DFT results

Task: estimate the PBEsol+SOC result for Sc4RhIr2 (space group R-3m).
Answer: free-carrier plasma frequency 3.4 eV, vF,rms 0.38 ×10⁶ m/s, N(EF) for both spins 0.55 per eV per atom, electron-phonon coupling strength 0.24, electron-phonon coupling parameter for transport 0.24 and energy below which phonons contribute 50% of the transport coupling constant λtr 18 meV

Task: estimate the PBEsol+SOC result for Ag₃BiSe₄ (space group No. 121).
Answer: free-carrier plasma frequency 2.4 eV, vF,rms 0.34 ×10⁶ m/s, N(EF) for both spins 0.50 per eV per atom, electron-phonon coupling strength 0.60, electron-phonon coupling parameter for transport 0.58 and energy below which phonons contribute 50% of the transport coupling constant λtr 4.3 meV

Q: What does r²SCAN give for In₃Rh (space group No. 136)?
A: The free-carrier plasma frequency is 2.6 eV, the vF,rms is 0.55 ×10⁶ m/s, the N(EF) for both spins is 0.19 per eV per atom, the electron-phonon coupling strength is 0.42, the electron-phonon coupling parameter for transport is 0.43 and the energy below which phonons contribute 50% of the transport coupling constant λtr is 7.2 meV.

Task: estimate the r²SCAN result for BiSbY₂ (space group No. 166).
Answer: Drude plasma frequency in the a direction 2.1 eV and ωp (E ∥ c) 2.1 eV

Q: What does r²SCAN give for Al₃Sc (space group No. 194)?
A: The free-carrier plasma frequency is 4.3 eV, the vF,rms is 0.72 ×10⁶ m/s, the electron–phonon coupling-weighted log-average phonon energy ħω_log is 28 meV, the coupling-weighted RMS phonon energy is 31 meV, the electron-phonon coupling constant λ times mean square phonon energy is 190 meV² and the phonon energy at which the cumulative electron-phonon coupling λ(ω) reaches half its total is 30 meV.

Task: estimate the r²SCAN result for LaRh3Si2 (space group Imma).
Answer: Drude plasma frequency in the a direction 3.4 eV, plasma energy ħω_p in the b direction 2.4 eV and ωp (E ∥ c) 2.0 eV

Task: estimate the r²SCAN result for B11 AgTi.
Answer: free-carrier plasma frequency 4.4 eV, vF,rms 0.63 ×10⁶ m/s, N(EF) for both spins 0.33 per eV per atom, electron-phonon coupling strength 0.17, electron-phonon coupling parameter for transport 0.18 and energy below which phonons contribute 50% of the transport coupling constant λtr 16 meV

Q: What does r²SCAN give for CGeV₂ (space group No. 194)?
A: The free-carrier plasma frequency is 4.2 eV, the vF,rms is 0.34 ×10⁶ m/s, the N(EF) for both spins is 0.68 per eV per atom, the electron-phonon coupling strength is 0.49, the electron-phonon coupling parameter for transport is 0.57 and the energy below which phonons contribute 50% of the transport coupling constant λtr is 32 meV.

Task: estimate the PBEsol+SOC result for Bi₄InSe₇ (space group No. 164).
Answer: free-carrier plasma frequency 1.9 eV, vF,rms 0.23 ×10⁶ m/s, N(EF) for both spins 0.73 per eV per atom, electron-phonon coupling strength 3.18, electron-phonon coupling parameter for transport 3.06 and energy below which phonons contribute 50% of the transport coupling constant λtr 6.9 meV

Q: What does r²SCAN give for Hf₃Se₂ (space group No. 139)?
A: The free-carrier plasma frequency is 3.5 eV, the vF,rms is 0.60 ×10⁶ m/s, the electron–phonon coupling-weighted log-average phonon energy ħω_log is 11 meV, the coupling-weighted RMS phonon energy is 13 meV, the electron-phonon coupling constant λ times mean square phonon energy is 50 meV² and the phonon energy at which the cumulative electron-phonon coupling λ(ω) reaches half its total is 11 meV.

Q: What does r²SCAN give for C14 SrMg2 (space group P63/mmc)?
A: The Drude plasma frequency in the a direction is 3.7 eV and the ωp (E ∥ c) is 3.4 eV.

Task: estimate the PBEsol+SOC result for Ta5Sb4 (space group I4/m).
Answer: free-carrier plasma frequency 2.5 eV, vF,rms 0.34 ×10⁶ m/s, electron–phonon coupling-weighted log-average phonon energy ħω_log 13 meV, coupling-weighted RMS phonon energy 16 meV, electron-phonon coupling constant λ times mean square phonon energy 67 meV² and phonon energy at which the cumulative electron-phonon coupling λ(ω) reaches half its total 13 meV